Computed values

compound, symmetry, case, functional, remark, surface energy γ [J/m^2]
Cu2Se2Sr, P-3m1, "(11-20) slab, 6.2-Å-thick slab", r2SCAN+D3(BJ), -, 0.64
CuMoTi2, Fm-3m, "(110) slab, 4.3-Å-thick slab", PBEsol, -, 2.24
FePd3, I4/mmm, "(100) slab, 5.8-Å-thick slab", PET-OMat-S (machine-learned potential), -, 1.64
Sn2SrTe3, C2/m, "(010) slab, 20.5-Å-thick slab", r2SCAN+SOC, -, 0.44
CuGe2SrZn, P4/nmm, "(100) slab, 6.4-Å-thick slab", PBEsol, -, 0.92
CuSn4, P4/nbm, "(101) surface, 8.6 Å film", PET-OMat-S (machine-learned potential), -, 0.40
AlInO3, R3c, "(11-20) slab, 7.7-Å-thick slab", PBEsol, -, 1.39
HgI4SnTl2, C2/m, "(010) slab, 7.0-Å-thick slab", HSE06, -, 0.14
potassium hydrosulfide (KHS), Cmcm, "(100) slab, 9.3-Å-thick slab", WC, doubtful: it includes the strain energy of another functional's geometry, 0.15
double perovskite CoLa2O6Pt, -, "(010) slab, 11.6-Å-thick slab", HSE06, doubtful: it includes the strain energy of another functional's geometry, 1.43
AsCsZn, P-6m2, "(11-20) slab, 6.3-Å-thick slab", PET-OMat-S (machine-learned potential), -, 0.24
C4Ti3W, I4/mmm, "(100) slab, 8.6-Å-thick slab", HSE12s, doubtful: it includes the strain energy of another functional's geometry, 1.69
Cu2SSe3SiZn, Cm, "(010) slab, 15.4-Å-thick slab", HSE06, -, 0.45
perovskite erbium manganite, -, "(100) slab, 8.2-Å-thick slab", PET-OMat-S (machine-learned potential), -, 1.04
CaLa2Zn, P4mm, "(110) surface, 12.9 Å film", PBEsol, -, 0.77
AsCs2F6Rb, Fm-3m, "(110) slab, 6.6-Å-thick slab", r2SCAN+rVV10, -, 0.22
ZrCo4Ge6, I-42m, "(100) surface, 9.2 Å film", PBEsol, -, 1.86
Co2Ge2NiPd, P3m1, "(11-20) slab, 8.0-Å-thick slab", HSE06, doubtful: it includes the strain energy of another functional's geometry, 0.93
Pb4Se3Te, P4/mmm, "(110) slab, 12.4-Å-thick slab", HSE06, -, 0.13
Ca3Y, P4/nmm, "(110) slab, 8.0-Å-thick slab", WC, doubtful: it includes the strain energy of another functional's geometry, 0.77
CuIrS2, R-3m, "(11-20) slab, 3.6-Å-thick slab", HSE12s, doubtful: it includes the strain energy of another functional's geometry, 1.08
SrMgAu2Ge2, P-3m1, "(11-20) surface, 6.6 Å film", r2SCAN+SOC, -, 0.91
PdSrTe, I4_1md, "(110) slab, 4.7-Å-thick slab", r2SCAN+rVV10, -, 0.71
Co4Sc5Sn, P4/mmm, "(110) slab, 6.5-Å-thick slab", MACE-MPA-0 (machine-learned potential), -, 1.40